Calculated properties

- MgO (space group Fm-3m), Ga on Mg's site next to Na on Mg's site, in its lowest form at each charge: hybrid DFT (HSE06) (remark: the pair may not be bound; not checked against measurements) thermodynamic transition level ε(0/-2) relative to the valence band maximum at a hydrostatic volumetric strain of -1.5% 6.198 eV, thermodynamic transition level ε(0/-2) relative to the valence band maximum at a hydrostatic volumetric strain of +1.5% 5.915 eV, ε(0/-2) − E_VBM at -2% (001) biaxial strain, lowest-energy orientation 6.274 eV, ε(0/-2) − E_VBM at +2% (001) biaxial strain, lowest-energy orientation 5.781 eV, ε(0/-2) − E_VBM for the lowest-energy orientation under [110] uniaxial stress at -1% strain 6.080 eV, ε(0/-2) − E_VBM for the lowest-energy orientation under [110] uniaxial stress at +1% strain 5.942 eV
- amorphous Ga-Zn oxide (Ga:Zn = 1:2), Zn atom (with a share of the trapped electrons; neighbours O at 1.86 and 1.99 Å; nearest metal Ga at 2.37 Å; 1.39 Å from the defect) at an O vacancy (charge 0; the missing O was bonded to 1 Ga and 3 Zn; nearest metals Zn at 1.4 Å, Ga at 1.7 Å, Zn at 2.5 Å, Zn at 2.7 Å and Zn at 2.8 Å): LAK ΔSCF on r²SCAN geometries (remark: not checked against measurements; a learned potential made the glass) Zn 2p core-level binding energy shift relative to the Zn average in the defect-free film 0.12 eV
- interstitial H near the interface of amorphous Al2O3 on SnO(001), 0.2 Å into the SnO from interface 1, bonded to 1 O at charge +1, bonded to 1 Sn at charge -1: HSE06+D3(BJ) (remark: one site in one model; one charge is only metastable; this method missed its lab check; includes rebonding) position of the vertical 0 → -1 level above the top of the valence band of SnO 1.14 eV, reorganisation energy released in charge state -1 after vertical charge transition from 0 1.58 eV, ΔQ between the relaxed geometries of charge states 0 and -1 10.9 amu^½ Å
- the gas-phase dissociative ionization e⁻ + GeCl(NMe2)2 → GeCl(NMe2) + NMe2⁺ (rearranged) + 2 e⁻: ωB97M-V//ωB97X-D3(BJ) (remark: not checked against measurements) 0 K thermochemical threshold energy 6.61 eV
- amorphous In-Ga-Zn oxide (In:Ga:Zn = 10:1:1), O atom (neighbours In at 2.15 Å (which has 5 O), In at 2.23 Å (5 O), In at 2.29 Å (6 O), In at 2.33 Å (5 O)), defect-free, quenched sample 6, 1 eV broadening, energy scale calibrated to ZnO's measured peak: r²SCAN with half a core hole (remark: such values missed their lab check; a learned potential made the glass) O K-edge absorption onset at a cross section of 0.25 Mb 531.02 eV, center of gravity of the O K-edge absorption from 528 to 548 eV 537.96 eV, position of the 1st of 2 absorption peaks at the O K edge 532.7 eV, photon energy of O K-edge absorption peak 2 of 2 537.6 eV
- the third transition state in the aqueous cleavage of the Si-O bond of Si(OH)3-OGe(OH)3 (a cluster model of SiGe's oxide) by H2F3⁻, 3 further explicit waters, etchant at 1 mol/L, associative path; at this point: Si-O breaks and H transfer: ωB97M-V/SMD//B3LYP-D4 Wiberg bond index of the Si–O bond to the leaving group 0.22, intrinsic atomic orbital (IAO) charge on the Si center 1.95 e, IAO charge q(O) of the leaving atom -0.83 e
- GeO2/Ge(001), O atom (bonded to 1 H at 1.00 Å and 2 Ge at 1.85 to 1.93 Å; bonded to the added H; 1.7 Å into the amorphous GeO2 from the interface) at interstitial H (charge +1; 1.7 Å into the amorphous GeO2 from the interface) in a stack: HSE06 ΔSCF (remark: atoms' shifts narrowly missed their lab check; one small model of the interface) defect-induced shift in the O 1s binding energy of the same atom 2.73 eV
- AlHI* on Al-terminated D0₂₃ (tI16) ZrAl3(110): RPBE//rev-vdW-DF2 (remark: the same calculation in rev-vdW-DF2 missed its lab check) formation energy from bulk Al and gaseous HI -1.55 eV